DFT results

| compound | space group | system | functional | remark | result |
|---|---|---|---|---|---|
| w-AlN | - | vacancy-Ga pair (Vac_N–Ga_Al), total magnetic moment 0 μB for q = +1 and 1 μB for q = 0 | DFT (r2SCAN) | such values missed their lab check | Franck–Condon shift dFC in charge state +1, from the geometry of charge state 0 0.84 eV; S (q = +1, from the q = 0 geometry) 19; energy of the effective phonon mode at charge +1, 1D configuration coordinate for the +1/0 transition 38 meV; Franck–Condon shift dFC in charge state 0, from the geometry of charge state +1 0.84 eV; S (q = 0, from the q = +1 geometry) 18; energy of the effective phonon mode at charge 0, 1D configuration coordinate for the +1/0 transition 40 meV |
| α-Al2O3 | - | Ni interstitial (Ni_i), total magnetic moment 0 μB for q = 0 and 1 μB for q = -1 | hybrid DFT (HSE06) | one charge is never the lowest (negative U); from an extrapolated curve; such values missed their lab check | Franck–Condon shift dFC in charge state -1, from the geometry of charge state 0 1.51 eV; S (q = -1, from the q = 0 geometry) 35 |
| monoclinic Ga2O3 | - | Mo substituting for Ga (Mo_Ga), Ga site, CN = 6 (O), d_avg = 2.00 Å, M = 1 μB (q = +2), 2 μB (q = +1) | HISS | such values missed their lab check | Franck–Condon shift dFC in charge state +2, from the geometry of charge state +1 1.09 eV; S (q = +2, from the q = +1 geometry) 22; energy of the effective phonon mode at charge +2, 1D configuration coordinate for the +2/+1 transition 44 meV; Franck–Condon shift dFC in charge state +1, from the geometry of charge state +2 1.14 eV; S (q = +1, from the q = +2 geometry) 23; energy of the effective phonon mode at charge +1, 1D configuration coordinate for the +2/+1 transition 44 meV |
| HfO4Zr | Pc, no. 7 | H-Y pair (H_i–Y_Zr), total magnetic moment 0 μB for q = 0 and 1 μB for q = -1 | HISS | one charge is never the lowest (negative U); such values missed their lab check | Franck–Condon shift dFC in charge state 0, from the geometry of charge state -1 1.21 eV; S (q = 0, from the q = -1 geometry) 21; energy of the effective phonon mode at charge 0, 1D configuration coordinate for the 0/-1 transition 52 meV; energy of the effective phonon mode at charge -1, 1D configuration coordinate for the 0/-1 transition 48 meV |
| o-HfO2 | Pca21, no. 29 | C substituting for O (C_O), O sublattice position coordinated by 4 Hf atoms, mean separation 2.18 Å, total spin magnetization 0 μB (charge state +4), 1 μB (charge state +3), metastable state of the +3 defect | HISS | it has rearranged away from the named sites; such values missed their lab check | Franck–Condon shift dFC in charge state +4, from the geometry of charge state +3 1.50 eV; S (q = +4, from the q = +3 geometry) 70; energy of the effective phonon mode at charge +4, 1D configuration coordinate for the +4/+3 transition 18 meV; Franck–Condon shift dFC in charge state +3, from the geometry of charge state +4 1.39 eV; S (q = +3, from the q = +4 geometry) 62; energy of the effective phonon mode at charge +3, 1D configuration coordinate for the +4/+3 transition 19 meV |
| cuprite (Cu2O) | - | Mg substituting for Cu (Mg_Cu), spin magnetic moments of 1 and 0 μB in charge states 0 and -1, respectively, metastable in charge state 0 | DD-r²SCAN | such values missed their lab check | Franck–Condon shift dFC in charge state 0, from the geometry of charge state -1 0.19 eV; S (q = 0, from the q = -1 geometry) 18; energy of the effective phonon mode at charge 0, 1D configuration coordinate for the 0/-1 transition 9 meV; Franck–Condon shift dFC in charge state -1, from the geometry of charge state 0 0.18 eV; S (q = -1, from the q = 0 geometry) 16; energy of the effective phonon mode at charge -1, 1D configuration coordinate for the 0/-1 transition 9 meV |
| hexagonal CdSe | - | Ti substituting for Cd (Ti_Cd) | DD-RSH-CAM | unreliable, as a larger cell changes the relaxation energy greatly; this method missed its lab check on levels | E_rel (h⁺ capture at q = 0) 0.42 eV |
| zinc-blende GeSi | - | O-vacancy pair (O_i–Vac_Ge), ordered alloy, total magnetic moment 0 μB for q = 0 and 1 μB for q = -1, metastable configuration for q = -1 | hybrid DFT (HSE06) | such values missed their lab check | Franck–Condon shift dFC in charge state 0, from the geometry of charge state -1 0.16 eV; S (q = 0, from the q = -1 geometry) 13; energy of the effective phonon mode at charge 0, 1D configuration coordinate for the 0/-1 transition 12 meV; Franck–Condon shift dFC in charge state -1, from the geometry of charge state 0 0.17 eV; S (q = -1, from the q = 0 geometry) 14; energy of the effective phonon mode at charge -1, 1D configuration coordinate for the 0/-1 transition 12 meV |
| zinc-blende GaP | - | P-on-Ga antisite defect (P_Ga), total magnetic moment 0 μB for q = +2 and 1 μB for q = +1 | DD-r²SCAN | such values missed their lab check | Franck–Condon shift dFC in charge state +2, from the geometry of charge state +1 0.53 eV; S (q = +2, from the q = +1 geometry) 19; energy of the effective phonon mode at charge +2, 1D configuration coordinate for the +2/+1 transition 28 meV; Franck–Condon shift dFC in charge state +1, from the geometry of charge state +2 0.32 eV; S (q = +1, from the q = +2 geometry) 16; energy of the effective phonon mode at charge +1, 1D configuration coordinate for the +2/+1 transition 19 meV |
| rutile O2Sn | - | Co substituting for Sn (Co_Sn), total magnetic moment 2 μB for q = +1 and 1 μB for q = 0 | DD-r²SCAN | the spin is unsure; such values missed their lab check | Franck–Condon shift dFC in charge state +1, from the geometry of charge state 0 0.52 eV; S (q = +1, from the q = 0 geometry) 11; energy of the effective phonon mode at charge +1, 1D configuration coordinate for the +1/0 transition 35 meV; Franck–Condon shift dFC in charge state 0, from the geometry of charge state +1 0.55 eV; S (q = 0, from the q = +1 geometry) 11; energy of the effective phonon mode at charge 0, 1D configuration coordinate for the +1/0 transition 38 meV |
| tetragonal O3SrTi | - | Tc substituting for Ti (Tc_Ti), total magnetic moment 2 μB for q = +1 and 3 μB for q = 0 | DFT (r2SCAN) | depends on the cell's size; may include a distortion of the host itself; such values missed their lab check | Franck–Condon shift dFC in charge state +1, from the geometry of charge state 0 0.78 eV; S (q = +1, from the q = 0 geometry) 13; energy of the effective phonon mode at charge +1, 1D configuration coordinate for the +1/0 transition 48 meV; Franck–Condon shift dFC in charge state 0, from the geometry of charge state +1 0.79 eV; S (q = 0, from the q = +1 geometry) 13; energy of the effective phonon mode at charge 0, 1D configuration coordinate for the +1/0 transition 50 meV |
| rhombohedral LaAlO3 | R-3c | N on O's site, net spin 1 μB at charge +4 and 0 μB at charge +3 | DFT (r2SCAN) | it has rearranged away from the named sites; one charge would lose its carrier to a band; from an extrapolated curve; such values missed their lab check | Franck–Condon shift dFC in charge state +4, from the geometry of charge state +3 1.15 eV; S (q = +4, from the q = +3 geometry) 33 |
| diamond (C) | - | substitutional Li atom (Li_C), total magnetic moment 2 μB for q = +1 and 3 μB for q = 0 | hybrid DFT (HSE06) | the spin is unsure; such values missed their lab check | Franck–Condon shift dFC in charge state +1, from the geometry of charge state 0 0.21 eV; S (q = +1, from the q = 0 geometry) 5.4; energy of the effective phonon mode at charge +1, 1D configuration coordinate for the +1/0 transition 38 meV; Franck–Condon shift dFC in charge state 0, from the geometry of charge state +1 0.37 eV; S (q = 0, from the q = +1 geometry) 6.0; energy of the effective phonon mode at charge 0, 1D configuration coordinate for the +1/0 transition 62 meV |
| diamond cubic Si | - | Cl-Sn pair (Cl_i–Sn_Si), total magnetic moment 0 μB for q = +1 and 1 μB for q = 0 | DD-r²SCAN | the pair isn't bound at some charges; from an extrapolated curve; such values missed their lab check | Franck–Condon shift dFC in charge state 0, from the geometry of charge state +1 0.04 eV; S (q = 0, from the q = +1 geometry) 3.1 |
| zinc-blende AlAs | F-43m | Cr on Al's site, net spin 2 μB at charge +1 and 3 μB at charge 0 | HISS | may be a broken-symmetry spin state; such values missed their lab check | Franck–Condon shift dFC in charge state +1, from the geometry of charge state 0 0.18 eV; S (q = +1, from the q = 0 geometry) 11; energy of the effective phonon mode at charge +1, 1D configuration coordinate for the +1/0 transition 16 meV; Franck–Condon shift dFC in charge state 0, from the geometry of charge state +1 0.19 eV; S (q = 0, from the q = +1 geometry) 11; energy of the effective phonon mode at charge 0, 1D configuration coordinate for the +1/0 transition 16 meV |
| anatase TiO2 | I41/amd | Fe on Ti's site, net spin 5 μB at charge -1 and 4 μB at charge -2 | HISS | such values missed their lab check | Franck–Condon shift dFC in charge state -1, from the geometry of charge state -2 0.89 eV; S (q = -1, from the q = -2 geometry) 12; energy of the effective phonon mode at charge -1, 1D configuration coordinate for the -1/-2 transition 68 meV; Franck–Condon shift dFC in charge state -2, from the geometry of charge state -1 0.83 eV; S (q = -2, from the q = -1 geometry) 12; energy of the effective phonon mode at charge -2, 1D configuration coordinate for the -1/-2 transition 64 meV |